Crystal, Symmetry, System, Functional, Remark, Formation energy E_f [eV]
KAgGeF₆, F-43m, "neutral missing Ge atom (v_Ge), relative to the pure elements, supercell of 36 atoms", PBE, -, 9.3
CuPt-ordered InGaAs₂, -, "neutral missing As atom (v_As) (next to 1 Ga and 3 In), relative to the pure elements, supercell of 28 atoms", MS2, doubtful: it includes the strain energy of another functional's geometry, 2.3
GeSi₂N₄, P2₁/m, "neutral missing Si atom (v_Si) (site 2 of 2), relative to the pure elements, supercell of 28 atoms", PBE, -, 11.2
MnS (manganese sulfide), R-3m, "neutral missing S atom (v_S), 28-atom simulation cell, Mn-rich chemical potentials", r2SCAN, doubtful: it includes the strain energy of another functional's geometry, 1.6
K₄ZnP₂ (potassium zinc phosphide), R-3m, "neutral missing Zn atom (v_Zn), 28-atom supercell at +1% equibiaxial strain parallel to (0001), pure elements as reservoirs", PET-OMat-S (machine-learned potential), -, 2.0
RbZn4As3, P4/mmm, "neutral Rb vacancy, 32-atom cell, from the pure elements", r2SCAN, -, 2.3
AlIn₃P₄ (aluminum indium phosphide), P-43m, "neutral antisite P on the In sublattice (P_In), relative to the pure elements, supercell of 32 atoms", MACE-MPA-0 (machine-learned potential), -, 1.8
GaAl2As3, P3m1, "neutral Al interstitial, 36-atom cell, from the pure elements", LDA, doubtful: it includes the strain energy of another functional's geometry, 2.3